Simulation summary

crystal	symmetry	functional	magnetic moment [μB/atom]	measured
FeVO3	R3c	r2SCAN+U	0.00	FeVO3 (phase not stated): saturation moment per atom = 0.03 μB (4.2 K, at 11 kG, weak net moment, vibrating coil magnetometer)
As₃I₅In₂Zn₄	Cmm2	r2SCAN+rVV10	0.00	-